crystal & space group & case & theory & result \\
\hline
fcc Zr & - & point defect Ti$_{\mathrm{Zr}}$, substitution level 1/27 & PBEsol & energy of substitution 0.2 eV \\
SrGaSi & P-6m2, #187 & (11-20) slab, d$_{slab}$ = 10.4 Å & HSE12s & calculated energy gap 0.0 eV \\